formula  space group  functional  remark  result
TaOs4Ir3  P-6m2, hexagonal  r²SCAN  -  density ρ 21.79 g cm⁻³; E_hull (compound itself excluded from the hull) 156 meV atom⁻¹; energy of cohesion 7.95 eV/atom; density of states at the Fermi level 0.56 per eV per atom
DyIr2BeSi  P4/nmm  GGA-PBE  4f moments left out  magnetization M 0.00 μB/atom
RaTiO3  Cmcm, orthorhombic  r2SCANh  -  theoretical direct band gap 4.73 eV; density ρ 5.71 g cm⁻³
Ti4V3C2N5  R-3m, rhombohedral  r²SCAN  -  formation enthalpy -1.43 eV/atom
HgBeCrF4  P4_2/mmc, tetragonal  r2SCAN+rVV10  -  average volume per atom 18.2 Å3/atom
RbPd2As2  I4/mmm, tetragonal  r²SCAN  -  K0 32 GPa
NaZnN  P6_3mc, hexagonal  r²SCAN  -  average volume per atom 14.3 Å3/atom
CrRuSb4  P2/m, monoclinic  r2SCAN+rVV10  -  average volume per atom 22.1 Å3/atom
AgCoCl3  R-3c  r²SCAN  -  magnetization M 0.00 μB/atom
La2AgAl  P4/mmm, tetragonal  r²SCAN  -  theoretical bandgap 0.00 eV
Gd3Ga2  P4/mbm, tetragonal  r²SCAN  -  modulus of rigidity 24.8 GPa; modulus of elasticity 66 GPa
Pd6BeZn2Tl  P4/nmm  r²SCAN  -  modulus of rigidity 50 GPa; modulus of elasticity 135 GPa